Simulation summary

According to r2SCAN meta-GGA, Mg-doped Σ3 (111)[1-10] symmetric tilt grain boundary of fcc Al (one segregated atom for every 0.83 nm² of boundary) (remark: not checked against measurements) has a segregation energy to the free surface, referenced to a substitutional solute in bulk Al, most favourable site on either fracture surface (negative favours segregation) of -0.30 eV.